Q: What does HSE06 give for a (0 0 1)-oriented AlCu5Ni6 surface in Immm, No. 71 (16.0 Å slab)?
A: The calculated bandgap is 0.00 eV.

Task: estimate the LDA result for a tellurium atom occupying an arsenic lattice site (site 2 of 4) in In6NPAs4 in Pm, No. 6 (1/8 substitution) (remark: doubtful: it includes the strain energy of another functional's geometry).
Answer: ΔE_sub 0.12 eV

Task: estimate the HISS result for a (110)-cut slab of SnCaO3 (thickness ≈ 12 Å, indices referred to the ordered cell, Sr substituted for the outermost Ca) (remark: doubtful: the cells may differ in a second way, such as a distortion that only some of them made, so their differences needn't come from the stated change).
Answer: calculated bandgap 4.29 eV

Task: estimate the LDA result for a (0 1 0)-oriented Al2In2PSb3 surface in Cm, No. 8 (10.9 Å slab).
Answer: calculated smallest direct gap 0.877 eV

Q: What does r2SCAN+rVV10 give for an aluminum atom occupying an iron lattice site in Rh2FeSe4 in P-1, No. 2 (1/4 substitution) (remark: doubtful: the moment doesn't fit the electron count, so bands are partly filled on this k-mesh)?
A: The calculated gap between the highest occupied and lowest unoccupied levels is 0.000 eV.

Task: estimate the HSE03+SOC result for a (1 0 0)-oriented InBiSe3 surface in Pnma, No. 62 (9.8 Å slab).
Answer: calculated smallest direct gap 1.412 eV

Q: What does r2SCAN give for a (1 0 0)-oriented Ni5V surface in Cmmm, No. 65 (5.2 Å slab)?
A: The electron work function is 4.77 eV.

Q: What does HISS give for a freestanding sheet of Sn3Nb2S6Se4 in Cm, No. 8 (2 monolayers)?
A: The calculated smallest direct gap is 0.752 eV.

Q: What does r2SCAN+rVV10 give for Mn2V6Ti in C2/m, No. 12?
A: The calculated bandgap is 0.00 eV.

Task: estimate the HSE12s result for HfMo3Se2Te6 in P3m1.
Answer: density of electronic states g(E) within roughly 0.4 eV on either side of the Fermi level 0.165 states/eV per atom

Task: estimate the r2SCAN+rVV10 result for a (1 0 0)-oriented Zn2Cd3Se2Te3 surface in Imm2, No. 44 (4.3 Å slab).
Answer: electron affinity 3.41 eV

Q: What does r2SCAN+SOC give for the (110) surface of Au8Ge in I4/mmm (12.3 Å film)?
A: The density of electronic states g(E) within roughly 0.2 eV on either side of the Fermi level is 0.296 states/eV per atom.